{"formula": "Cu2GaSe2S", "sg": "Cc", "xc": "r2SCAN", "formation enthalpy [eV atom⁻¹]": -0.50}